Calculated properties

According to HSE06 ΔSCF on r²SCAN+rVV10 geometries, a surface Ga atom (bonded to H and 3 O; level with the adsorbate-free surface's top heavy atom) beside reacted SiH(NMe2)3 (split into C4H12N2Si (on Ga and O), H (on Ga) and C2H6N (on Ga)) on bare (010) β-Ga2O3 (adsorption density 0.73 nm⁻²) (remark: its lab check passed, but had no case like this; the surface is metastable, as it has a lower form; its calibration, in a metal, may not carry over; other products may be lower) has a Ga 2p3/2 binding energy (referenced to the vacuum level of the adsorbate-free surface, calibrated to one measured line) of 1122.17 eV.